First-principles data

[OFR2] TaFeRhZn (F-43m): density of states within about 0.4 eV of the Fermi level = 0.295 states/eV per atom
[MS0] HfWSi2C4 (P3m1), Al substituting for Si (site 1 of 2), 1 in 8 (remark: doubtful: it includes the strain energy of another functional's geometry): substitution energy = 0.38 eV